First-principles data

Formula  Space group  System  Theory  Result
HgPtW  P4/nmm, No. 129  constrained to the WPtAg lattice  GGA-PBEsol  density of states N(E) averaged over approximately E_F ± 0.2 eV 0.484 states/eV per atom
LaPt5P  P4/mmm  -  DFT-LDA  density of states N(E) averaged over approximately E_F ± 0.2 eV 0.356 states/eV per atom
Ti3Pt  Pm-3n  -2% biaxial strain in the (111) plane  r2SCAN meta-GGA  density of states N(E) averaged over approximately E_F ± 0.2 eV 1.122 states/eV per atom; strain energy per atom 9.444 meV atom⁻¹; mean in-plane stress σ_∥ (positive = tensile) -5.184 GPa
Ta4W3Nb2  P-3m1, No. 164  -  DFT-LDA  density of states N(E) averaged over approximately E_F ± 0.2 eV 0.944 states/eV per atom
ZrCo2Sc  Fm-3m, No. 225  -  HSE06 hybrid DFT  density of states N(E) averaged over approximately E_F ± 0.2 eV 0.368 states/eV per atom; spin polarisation in the vicinity of the Fermi level 37.41 %; maximum spin magnetic moment on a single atom 1.566 Bohr magnetons
VNbN2  P3m1, No. 156  constrained to the NbAlN2 lattice  DFT-LDA  density of states N(E) averaged over approximately E_F ± 0.2 eV 0.664 states/eV per atom; average electron speed at the Fermi level 2.725 10⁵ m/s
Cu2Pt3Ba  P6/mmm, No. 191  -  rev-vdW-DF2  density of states N(E) averaged over approximately E_F ± 0.2 eV 0.502 states/eV per atom
SnAuNiPd  I-4m2, No. 119  -  rev-vdW-DF2  density of states N(E) averaged over approximately E_F ± 0.2 eV 0.559 states/eV per atom; average electron speed at the Fermi level 6.303 10⁵ m/s
TiPtAl2  Fm-3m  -  r2SCAN+D3(BJ)-ATM  density of states N(E) averaged over approximately E_F ± 0.2 eV 0.453 states/eV per atom; average electron speed at the Fermi level 4.302 10⁵ m/s; spin polarisation in the vicinity of the Fermi level 81.46 %; maximum spin magnetic moment on a single atom 1.596 Bohr magnetons
In4PNSb2  Amm2, No. 38  -  r2SCAN meta-GGA  density of states N(E) averaged over approximately E_F ± 0.2 eV 0.269 states/eV per atom
LaGe5  Immm, No. 71  under biaxial strain of +0.75% in the (100) plane  r2SCAN meta-GGA  density of states N(E) averaged over approximately E_F ± 0.2 eV 0.406 states/eV per atom; strain energy per atom 1.099 meV atom⁻¹; mean in-plane stress σ_∥ (positive = tensile) 1.106 GPa
Hg4SSeTe2  R-3m  at 1.5 GPa  SCAN  density of states N(E) averaged over approximately E_F ± 0.2 eV 0.562 states/eV per atom
BaMgPd2Ag2  P-3m1  -  HSE06 hybrid DFT  density of states N(E) averaged over approximately E_F ± 0.2 eV 0.293 states/eV per atom; c11 73.29 GPa; c12 70.34 GPa; c13 20.20 GPa; c33 77.43 GPa; c44 6.45 GPa
Ga4BSb5  R3m, No. 160  -  optB86b-vdW  density of states N(E) averaged over approximately E_F ± 0.2 eV 0.038 states/eV per atom
Pb3SnC2Ge2  Pmm2, No. 25  under biaxial strain of -1.6% in the (001) plane  DFT-LDA  density of states N(E) averaged over approximately E_F ± 0.2 eV 0.268 states/eV per atom
VPd  Pm-3m, No. 221  -  GGA-PBEsol  density of states N(E) averaged over approximately E_F ± 0.2 eV 1.575 states/eV per atom; maximum spin magnetic moment on a single atom 1.701 Bohr magnetons
PdTi2Mg2  I4/mmm, No. 139  -  HSE06 hybrid DFT  density of states N(E) averaged over approximately E_F ± 0.2 eV 0.874 states/eV per atom; c13 48.51 GPa; c33 139.2 GPa; c44 57.94 GPa
Sn2Te  P6_3/mmc, No. 194  constrained to the Pt2Te lattice  rev-vdW-DF2  density of states N(E) averaged over approximately E_F ± 0.2 eV 0.410 states/eV per atom
ZnCa3  Pm-3m, No. 221  -  HISS  density of states N(E) averaged over approximately E_F ± 0.2 eV 0.762 states/eV per atom
RuHfZr  I4mm, No. 107  -  r2SCAN+SOC  density of states N(E) averaged over approximately E_F ± 0.2 eV 0.918 states/eV per atom; average electron speed at the Fermi level 3.336 10⁵ m/s
LaPdGaZn  R3m  -  GGA-PBEsol  density of states N(E) averaged over approximately E_F ± 0.2 eV 0.819 states/eV per atom; average electron speed at the Fermi level 4.053 10⁵ m/s; Voigt–Reuss–Hill shear modulus 27.45 GPa; Hill-averaged Young's modulus 74.29 GPa; c11 153.2 GPa; c12 81.06 GPa
Ag2Hf  P6/mmm, No. 191  -  rSCAN  density of states N(E) averaged over approximately E_F ± 0.2 eV 0.594 states/eV per atom; average electron speed at the Fermi level 5.489 10⁵ m/s
Hf3VN4  Pmm2  -  WC  density of states N(E) averaged over approximately E_F ± 0.2 eV 0.462 states/eV per atom
Ge3Si2C  P3m1, No. 156  under biaxial strain of -1% in the (10-10) plane  SG4  density of states N(E) averaged over approximately E_F ± 0.2 eV 0.104 states/eV per atom; strain energy per atom 2.297 meV atom⁻¹; mean in-plane stress σ_∥ (positive = tensile) -2.049 GPa